Calculated properties

* hydroxylated anatase TiO2(001), with 4.7 terminal OH per nm², Si atom (in Cl3Si; bonded to 3 Cl, and to O of the surface) of the adsorbed product of the step O-H* + SiCl4 → O-SiCl3* + HCl, coverage 0.78 per nm²: r²SCAN ΔSCF on r²SCAN+rVV10 geometries (remark: its lab check passed, but had no case like this; the real surface's full reconstruction is left out; the product may have lower forms) EB(Si 2p3/2) (adsorbate-free surface E_vac = 0, calibrated to one experimental line) 108.75 eV
* rock-salt MgO, complex of a Mg vacancy defect and a Na atom occupying a Mg lattice site, charge 0, spin 3/2, about Cs symmetry, nucleus: O with 5 Mg at 2.04 to 2.08 Å, 3.05 Å from the atom with the most spin, mean of 2 alike: r²SCAN on HSE06 geometries (remark: in a test radical the isotropic part was over 25% off the all-electron value) isotropic ¹⁷O HFCC -7.12 MHz, ¹⁷O anisotropic hfi parameter (A∥ − a)/2 -6.08 MHz
* amorphous 1:3:6 indium-gallium-zinc oxide, H atom (neighbours Ga at 1.54 Å (which has 3 O), Zn at 2.20 Å (4 O); nearest O at 2.43 and 2.56 Å) at an O vacancy holding one H (charge -1; as H on metal; the missing O was bonded to 2 Ga and 1 Zn; nearest metals Ga at 1.7 Å, Zn at 1.9 Å, Ga at 2.5 Å, Zn at 3.2 Å and Ga at 3.3 Å): LAK on r²SCAN geometries (remark: such values missed their lab check, which had only other elements; a learned potential made the glass; it may ionize in a larger cell; metals trap two of the electrons, and in HSE06 such forms are almost never as stable as charge +1) NQCC C_Q for ²H 0.084 MHz, electric-field-gradient (EFG) asymmetry η 0.08
* monoclinic HfO2 in No. 14, complex of a Zr atom occupying a Hf lattice site and a N atom occupying an O lattice site, charge +2, spin 1/2, on the O site with 3 Hf at a mean 2.08 Å, about C1 symmetry, nucleus: Hf with 6 O at 2.05 to 2.23 Å and 1 N at 2.24 Å, 2.24 Å from the atom with the most spin: r²SCAN on HSE06 geometries (remark: the isotropic part lacks core polarization) isotropic component of the ¹⁷⁷Hf hyperfine tensor -17.3 MHz, dipolar ¹⁷⁷Hf hyperfine coupling constant T (A∥ = a_iso + 2T) -0.85 MHz
* Ge self-diffusion along the Σ9 (221)[1-10] symmetric tilt grain boundary in diamond-cubic Ge, charge 0: r²SCAN (remark: not checked against measurements) Ge vacancy migration energy along [1-10] 0.33 eV, Ge vacancy migration energy along [11-4] 0.52 eV, energy barrier for migration of germanium self-interstitials parallel to [11-4] 1.13 eV
* bare, siloxane-bridged (0001) surface of α-quartz SiO2, reaction SiH(NMe2)3 → SiH(NMe2)2* + NMe2* (dissociative adsorption), computational cell spanning 1.44 nm^2: r²SCAN+rVV10 (remark: another bond may react more easily; may be largely strain; charges from the smooth valence density) q_Bader of the atoms that came from the gas, with the products adsorbed 0.15 e
* α-AlF3(01-12) at the hexacoordinated surface site, ligand transfer F* + Ga(NMe2)3 → NMe2* + GaF(NMe2)2, which hands NMe2 to a top Al atom (originally bonded to 6 F), in-plane supercell area: 1.92 nm2: HSE06-D3(BJ)//r²SCAN+rVV10 (remark: not checked against measurements) adsorption energy E_ads prior to reaction, with negative values for exothermic adsorption -3.15 eV, ΔE (separated reactants → separated products) 0.59 eV, final-state energy before desorption, relative to the separated reactants -2.04 eV, product desorption energy 2.63 eV, E_rxn for the most stable form of the surface found, isolated reactants to isolated products 0.45 eV
* H-covered 4H-SiC(0001) with bilayer steps, apart from the reacting sites, reaction AlCl3(g) → AlCl2* + Cl* (dissociative adsorption) at two neighbouring atoms of a step's edge (bare C and bare C), 2.62 nm² simulation cell: HSE06-D3(BJ)//r²SCAN+rVV10 (remark: r2SCAN+rVV10 missed its lab check on barriers; a higher saddle may lie on the way; a spin crossing wasn't calculated; the saddle covers only a later part of the step; the saddle covers only part of the step) reverse activation barrier Ea(rev) 0.11 eV
* AlN in No. 186, decohesion between adjacent (11-22) planes, wurtzite, corrugated split, halves interlocked by 0.31 Å, Al-terminated and N-terminated faces: HSE06 on r²SCAN geometries (remark: not checked against measurements; may depend on the slab's thickness) ideal work of separation to form two surfaces relaxed with (1×1) periodicity 7.57 J m-2
* beta-Si3N4 in P63/m, P on Si's site next to P on Si's site, net spin 1 μB at charge -1 and 0 μB at charge -2: r²SCAN (remark: it has rearranged away from the named sites; one charge is never the lowest (negative U); such barriers missed their lab check, and real ones can be far lower) ΔEb for electron capture, q = -1 (classical, from potential energy curves along the configuration coordinate) 0.00 eV, Eb (Marcus), electron capture, q = -1 0.00 eV, Eb,p (classical, CC diagram, q = -2 before capture) 2.11 eV, Marcus barrier height for hole trapping at the defect with charge -2 1.14 eV
* a-InGaZnO4 functionalized with OH at 6.9 groups/nm², surface O atom (bonded to Ga and In, and to Ta of the adsorbate; 0.4 Å below the adsorbate-free surface's top heavy atom) beside the adsorbed product of the step O-H* + Ta(NtBu)(NEt2)3 → O-Ta(NtBu)(NEt2)2* + HNEt2, coverage 0.86 × 10¹⁴ cm⁻²: r²SCAN+rVV10 (remark: one small patch, and a learned potential made the glass; the surface is metastable, as it has a lower form; the product may have lower forms) O–Ga bond length 1.96 Å, O–In bond length 2.08 Å, d(O–Ta_ads) 2.02 Å
* otherwise unpassivated Si(001)-(2×1), reaction SnH3* → SnH2* + H* (decomposition of an adsorbed fragment; the group's H moves to a surface Si atom that is three or more bonds from its site, and its Sn atom bonds to a surface Si atom that is two bonds from its site) at the two atoms of one dimer (Si-SnH3 and Si-H), 2.36 nm² simulation cell: r²SCAN+rVV10 (remark: a state with two lone dangling bonds may have a lower, spin-polarized form) length of the newly formed H-Si bond in the product 1.49 Å, length of the newly formed Sn-Si bond in the product 2.65 Å
* rhombohedral LaAlO3 in No. 167, complex of an O vacancy defect and a N atom occupying an O lattice site, charge +3, atom: N with 1 O at 1.64 Å, 2 Al at 1.87 to 2.21 Å and 4 La at 2.61 to 3.00 Å, part of the defect: PBEsol ΔSCF on r²SCAN geometries (remark: such values missed their lab check) N 1s BE shift referenced to the nitrogen-on-oxygen defect with charge -1 3.55 eV
* Si-site S complexed with H in the vicinity of the Si(001)–SiO2 interface, depth in Si = 4.0 Å, relative to interface 1: r²SCAN (remark: one site in one model; one charge is only metastable; the same calculation in HSE06 missed its lab check) E(+1/0) − EV, with EV of Si 0.84 eV, E(0/-1) − EV, with EV of Si 1.03 eV
* the reaction HCOOH* + F* → HCOO* + HF* on Mo(321) precovered with 10.8 F per nm², 1.11 nm² cell: r²SCAN+rVV10//rev-vdW-DF2 (remark: the same calculation in rev-vdW-DF2 missed its lab check on clean surfaces' barriers) activation energy relative to the separately adsorbed reactants 0.72 eV, activation energy of the reverse reaction from the separately adsorbed products 0.50 eV
* InP(110) surface carrying 10.9 adsorbed iodine atoms per nm², with no adsorbates beforehand, in-plane supercell area: 1.47 nm2: HSE06//r²SCAN+rVV10 (remark: a rebuilt layer, which a real surface needn't reach; r2SCAN+rVV10 missed its lab check on level shifts) ΔE_vac vs. the unmodified surface (referenced to the potential deep in the slab) 1.35 eV
* amorphous Ga2O3, O atom (bonded to 3 Ga; 3.63 Å from the defect) at interstitial H (charge -1; as a hydroxyl; nearest metals Ga at 2.4 Å, Ga at 2.6 Å, Ga at 2.8 Å, Ga at 2.8 Å and Ga at 2.9 Å): LAK on r²SCAN geometries (remark: such values missed their lab check; a learned potential made the glass; metals trap two of the electrons) ¹⁷O C_Q 5.23 MHz
* Cl at a subsurface interstitial site of the Ni-terminated δ-phase Ni2Si(100) surface, b<a<c axes, Cl at 1.9 atoms per nm², lowest-energy site in the 2.15–4.3 Å depth range: rev-vdW-DF2 (remark: a whole plane shifted sideways, so it may depend on the slab's size; metastable, as a structure with a displaced host atom lies over 1 eV lower) largest shift in a host atom's position 0.97 Å, host-lattice strain energy 4.99 eV
* one additional Cl atom incorporated in an amorphous Ta50C25N25 matrix, in one cell, at the most stable site, with nearby atoms Ta 2.40, Ta 2.44, C 2.56, Ta 2.63, C 2.75 Å away, without zero-point energy: r²SCAN (remark: not checked against measurements; the glass itself settled at a site, which makes this unsure; a most stable site has a host atom moved to another place, and a lower one may have been missed; a learned potential made the glass) energy of solution per solute atom at the most favorable site with respect to gas-phase Cl2 -0.85 eV
* amorphous Ga-Zn oxide (Ga:Zn = 1:1), Zn atom (bonded to 4 O; 3.49 Å from the defect) at an O vacancy holding one H (charge -1; as H on metal; the missing O was bonded to 2 Ga and 2 Zn; nearest metals Ga at 1.1 Å, Ga at 1.7 Å, Zn at 2.3 Å, Zn at 2.4 Å and Zn at 3.5 Å): LAK on r²SCAN geometries (remark: such values missed their lab check; a learned potential made the glass; metals trap two of the electrons) ⁶⁷Zn NQCC (C_Q) 20.4 MHz
* Si0.5Ge0.5(100) surface with OH on the Si atom and H on the Ge atom of every dimer, on alternating sides of the dimer row, etch step (*GeH)(*Si)2Si(OH) + HF(g) → (*GeH)(*Si)2SiF + H2O(g) (HF replacing OH), target Si bound before the step to O at 1.66 Å, Ge at 2.47 Å and two Si neighbours at 2.35 and 2.36 Å, 1.66 Å bond severed, in-plane cell area 1.22 nm²: r²SCAN+rVV10 (remark: not checked against measurements; one random arrangement of the alloy) adsorption energy ΔE_ads of the unreacted species (more negative = more strongly bound) -0.70 eV, ΔE_rxn with reactants and products at infinite separation -0.40 eV, adsorbed product complex energy with respect to the isolated reactants -0.86 eV, desorption energy of the gas-phase product 0.47 eV
* XeF2 adsorption on GaN(0001) covered by NH2 on 0.75 and NH3 on 0.25 of the top Ga atoms, molecular adsorption, coverage 0.95 nm⁻²: HSE06-D3//r²SCAN+rVV10 (remark: not checked against measurements; the slab has an unscreened polarization field; at best metastable, as a reacted form is lower in r2SCAN+rVV10) electronic adsorption energy ΔE_ads, exothermic negative -0.32 eV
* second transition state of Al-N bond rupture in Al(OH)2(H2O)-NHAl(OH)2(H2O), modelling AlN, by HF2⁻(aq) with NH4⁺(aq), 3 further explicit waters, etchant at 1 mol/L, its parts already together, a path on which the metal first binds the new group; at this point: Al-F forms: ωB97M-V/SMD//B3LYP-D4 Al-F Wiberg bond order (forming bond) 0.13
* the gas-phase dissociative ionization e⁻ + GaCl(NMe2) → GaCl + NMe2⁺ (rearranged) + 2 e⁻: CCSD(T)//ωB97X-D3(BJ) (remark: not checked against measurements) reaction threshold energy from thermochemistry at 0 K 6.63 eV
* germanium-doped AlSb (F-43m) with a dopant concentration of 5.4×10²⁰ atoms/cm³ (3.12% of the aluminum replaced), periodically repeated neutral impurity, at the pure host's r2SCAN+rVV10 lattice constants, SOC not included: HSE06 on r²SCAN geometries (remark: not checked against measurements) CB velocity ratio (doped/undoped, corrected for zone folding, at the EF expected for 1 e⁻ per dopant) 0.98, unfolded CB spectral weight at EF assuming 1 e⁻ per dopant 79 %, Ge character of the conduction band at the Fermi level corresponding to one electron per dopant 3.5 %, projection of the pristine host conduction band onto the atom the dopant replaces, at the Fermi energy assuming one electron per dopant 1.4 %
* product adduct in the gas-phase ligand-exchange reaction of WH2F4 with AlH3 to give WH3F3 and AlH2F, multiplicity: singlet: ωB97X-D3(BJ) r(Al–F) for the bond made in the reaction 1.81 Å, bond order (Mayer) of the Al–F bond formed on going from reactants to products 0.62
* the reaction Al(CH3CH(CH2)CH3)2(Me-amd)* → Al(CH3CH(CH2)CH3)(Me-amd)* + CH3CH(CH2)CH3* on Al/Ru-terminated RuAl(110), Me-amd: N,N'-dimethylacetamidinate: harmonic transition-state theory on rev-vdW-DF2 (remark: this method missed its lab check on barriers) log₁₀ of the forward rate constant kf (s⁻¹) at 200 °C 7.7, log₁₀ of the forward rate constant kf (s⁻¹) at 300 °C 8.5, log₁₀ of the forward rate constant kf (s⁻¹) at 400 °C 9.0, log10 of the reverse rate constant in s⁻¹ at 300 °C, per site at unit coverages 2.1, log10 of the reactive sticking coefficient at 300 °C 0.0
* interstitial H in amorphous In-Mg-O with an In/Mg atomic ratio of 5/1, net charge -1, H bridging three In atoms at 1.90, 1.97 and 2.29 Å, minimum H–O separation 2.40 Å: r²SCAN (remark: a learned potential made the glass; this method's wavenumbers just missed their lab check) ω_max of H (harmonic) 1422 cm-1, Bader charge of H -0.46 e
* normal As–As bond in the vicinity of the GaAs(001)/Al2O3 interface (GaAs with As termination), 1.5 Å into the GaAs from interface 2, the lower As-terminated (001) face of GaAs against Al2O3, total charge 0, reaction: As-As + H2O → As-OH + H-As: HSE06 (remark: one path at one site in one model; may include a change elsewhere in the stack; not checked against measurements) backward barrier 1.54 eV
* reaction MoBr4(g) + 3/2 Si2H6(g) → MoSi2(s) + SiBr4(g) + 9/2 H2(g): ωB97M-V with measured sublimation enthalpies and rev-vdW-DF2's formation energy of the solid (remark: this method missed its lab check) enthalpy of reaction at 298 K -5.28 eV
* oxidation by H2SO5 in water of the Si-C bond of Si(OH)2F-CH2SiH3, a molecular model of SiC or SiCO, 3 extra explicit H2O, preassociated etchant at 1 mol/L, multistep oxidation: ωB97M-V/C-PCM//B3LYP-D4 (remark: this method missed its lab check; the change with temperature is unreliable; probably too high, as this functional overestimates saddles with a long O-O bond) log10 of the reaction rate per bond in 1/s from the Eyring equation at 80 °C with the preassociated etchant complex at 1 M -10.7, log10 of the reaction rate per bond in 1/s from the Eyring equation at 130 °C with the preassociated etchant complex at 1 M -9.2
* monoclinic ZrO2(001) hydroxylated to 7.5 bridging OH/nm², reaction O-Zr(C5H5)(NMe2)2* + H2O → O-Zr(C5H5)(NMe2)(OH)* + HNMe2 (co-reactant's ligand exchange; following O-H* + ZrCp(NMe2)3 → O-Zr(C5H5)(NMe2)2* + HNMe2; the grafted Zr is bonded to two O and one OH of the surface), computational cell spanning 1.07 nm^2: HSE06-D3(BJ)//r²SCAN+rVV10 (remark: r2SCAN+rVV10 missed its lab check on barriers; a higher saddle may lie on the way; the barrier may be largely the molecule's release from another site) activation energy from the adsorbed state 0.82 eV, E(TS) − E(separated reactants) -0.02 eV, backward activation energy from the adsorbed product complex 1.20 eV